Calculated properties

formula & space group & system & functional & remark & result & measured \\
\hline
rock salt lead(II) telluride & Fm-3m & - & PBEsol0 & - & calculated band gap E$_{g}$ 1.70 eV & band gap 0.3 eV (rock-salt) \\
Sr$_{2}$Zn$_{2}$In$_{4}$SnPb & P4mm & 1 + 1 superlattice & DFT (PBEsol) & doubtful: the k-mesh, or the interpolation on it, may be too coarse & DOS within ~0.4 eV of E$_{F}$ 0.327 states/eV per atom & - \\
CrCoGa & I4mm & - & DFT (PBEsol) & - & DOS within ~0.4 eV of E$_{F}$ 0.922 states/eV per atom; spin polarisation near the Fermi level 4.64 %; maximum atom-resolved spin moment 0.092 Bohr magnetons & - \\
HfTiNi$_{3}$CuGa$_{2}$ & P3m1 & 2 + 2 superlattice & r2SCAN meta-GGA & - & DOS within ~0.4 eV of E$_{F}$ 0.493 states/eV per atom & - \\
CrB-type vanadium monoboride & - & - & r2SCAN meta-GGA & - & formation energy -0.91 eV atom⁻¹ & formation enthalpy -33.1 kcal/mol (298 K) \\
Fe6RuIr & P-6m2 & 1 + 1 superlattice & DFT-LDA & doubtful: it includes the strain energy of another functional's geometry & formation energy -0.13 eV atom⁻¹ & - \\
La$_{4}$PTeSe$_{2}$ & P2/m & - & r2SCAN meta-GGA & - & cell volume per atom 29.7 Å³ per atom & - \\
CdTiAl2 & P4/mmm & - & HSE06 hybrid DFT & - & formation energy -0.25 eV atom⁻¹ & - \\